Calculated properties

formula; space group; theory; result
MnNb2Te6; C2/m, no. 12; HSE06; calculated band gap 0.00 eV
Bi2LaSn2; Cmcm, no. 63; r2SCAN+rVV10; "width of hyperbolic range 0.00 eV; mean interband ε2 from 800 to 2500 nm 62"